Computed values

a-InGaZnO4 at a low density of 5.24 g/cm³, Ga atom (bonded to 5 O; to 4 O without the defect; 3.95 Å from the defect) at an O vacancy holding two H (charge 0; as two H on metals; the missing O was bonded to 1 In, 1 Ga and 1 Zn; nearest metals Ga at 1.7 Å, Zn at 1.8 Å, In at 2.7 Å, Zn at 2.8 Å and In at 3.5 Å)
functional: r²SCAN
remark: not checked against measurements; a learned potential made the glass; with the core hole its sign may differ
initial-state Ga 1s core-level binding energy shift relative to the Ga average in the defect-free film: 0.36 eV
initial-state Ga 1s core-level binding energy shift relative to the same atom in the defect-free structure: 0.49 eV